| Formula | Case | Theory | Remark | Activation energy [eV] | E$_a$,rev (from adsorbed products) [eV] | Maximum uphill energy along the full pathway through desorption, from any state to any later one [eV] |
|---|---|---|---|---|---|---|
| otherwise hydrogen-covered GaN (0001) face with a single Si atom incorporated at the closest equivalent outermost-layer site not directly bonded to the reaction center | reaction NH2* + H* → NH3(g) (recombinative desorption) at two neighbouring top atoms (Ga-NH2 and Ga-H), three out of four top-layer atoms carry H, 1.05 nm² simulation cell | HSE06-D3(BJ)//r2SCAN+rVV10 | r2SCAN+rVV10 missed its lab check on barriers; a higher saddle may lie on the way; the surface rearranged as it relaxed | 1.89 | 0.53 | 2.90 |